RPBE//rev-vdW-DF2 gives Ni–ligand bond scission in Ni(CH3N(CH3)CH2C(CH3)O)* forming Ni* and CH3N(CH3)CH2C(CH3)O* on NiAl(100) with Al termination (remark: this method puts whole depositions too far uphill) a reaction energy with each species adsorbed separately of -0.32 eV.
optB88-vdW//rev-vdW-DF2 predicts that the loss of one H atom from adsorbed CH3CH2OH to the Rh(111) surface, leaving CH2CH2OH* and H*, at a CH2CHCH2 precoverage of 3.0 per nm² (1.01 nm² cell) (remark: not checked against measurements) has a reaction energy with each species adsorbed separately of 0.34 eV.